crystal	space group	system	method	substitutional energy [eV]
IrGe4	P3121	Cr_Ge (site 1 of 3), 1 of 24 replaced	DFT (r2SCAN)	0.14
Nb6WPd	I4/mmm	Zr_Nb (next to 12 Nb, 1 Pd and 1 W), 1 of 24 replaced	PET-MAD-S 1.6 (machine-learned potential)	0.37
Heusler TiNi2Al	-	Pb_Al, 1 of 8 replaced	DFT-PBEsol	1.88
MgCdZn6O8	Pm	P substituting for O (site 5 of 8), 1 in 16	hybrid DFT (HSE06)	5.15